Computed values

Task: estimate the r²SCAN result for the jump of one solute Al atom into a neighboring Ru vacancy in Ru in P63/mmc (2.7 Å jump with fractional vector 1, 1, 0) (remark: not checked against measurements).
Answer: saddle-point energy relative to the initial state 0.84 eV

Task: estimate the RPBE result for the exchange of a solute Ti atom with a neighboring Ag vacancy in Ag in Fm-3m, cubic (2.9 Å jump with fractional vector 0, 0.5, 0.5) (remark: not checked against measurements; not relaxed in its magnetic state).
Answer: saddle-point energy relative to the initial state 0.56 eV